Computed values

Q: What does DFT-r2SCAN give for the (0 0 1) face of shimazakiite-4O (dicalcium diborate) (terminated by O over Ca)?
A: The vertical relaxation of surface oxygen (negative towards the centre of the slab) is -0.41 Å.